{"compound": "YSc2O4", "space_group": "Cmcm", "method": "DFT-r2SCAN", "bulk modulus [GPa]": 184}
{"compound": "tetragonal Hf₂Pt₃", "space_group": "I4/mmm", "method": "DFT-r2SCAN", "bulk modulus [GPa]": 201}
{"compound": "sulvanite-type Cu₃NbSe₄", "method": "DFT-r2SCAN", "bulk modulus [GPa]": 38}
{"compound": "Zr2Al4C5", "space_group": "R-3m", "method": "DFT-r2SCAN", "bulk modulus [GPa]": 193}
{"compound": "monoclinic Rb₆KO", "space_group": "C2/c", "method": "DFT-r2SCAN", "bulk modulus [GPa]": 4}
{"compound": "tetragonal ZnAs₂", "space_group": "I4₁22", "method": "r2SCAN+rVV10", "bulk modulus [GPa]": 57, "experiment": "ZnAs2 (P21/c): bulk modulus = 56 GPa"}
{"compound": "rhombohedral Li₃TbTe₃", "space_group": "R-3", "method": "DFT-r2SCAN", "bulk modulus [GPa]": 30}
{"compound": "cubic Rh", "space_group": "Pm-3m", "method": "DFT-r2SCAN", "bulk modulus [GPa]": 204, "experiment": "Rh (Fm-3m): bulk modulus = 269 GPa"}